DFT results

Task: estimate the r²SCAN result for wurtz-stannite AgCd2GaS4 (at 300 K).
Answer: phononic part of the thermal conductivity 1.8 W/m-K, lattice thermal conductivity without isotope scattering 1.9 W/m-K, lattice thermal conductivity at a grain size of 100 nm 1.1 W/m-K, phonon thermal diffusivity Dph 1.1 mm²/s, volumetric heat capacity at constant volume 1.62 MJ/(m³ K) and specific-heat-weighted anharmonic phonon linewidth in percent of frequency 2.2